DFT results

Compound  Symmetry  Functional  Result
SnAl$_{2}$O$_{5}$  Pnnm, no. 58  r2SCAN meta-GGA  ΔH$_{f}$ -2.54 eV per atom
Er2Mo2Si2C  C2/m  phonons alone in r2SCAN, at 300 K  r2SCAN electron mean free path at 300 K 11.2 nm